Simulation summary

CsRbCaH4 (I4mm), +3% shear strain between [100] and [001] by GGA-PBEsol → calculated band gap 2.84 eV
CoGe2 (Cmce) by GGA-PBEsol → calculated band gap 0.00 eV [lab value: CoGe2 (phase not stated): band gap 0 eV (metallic, no gap)]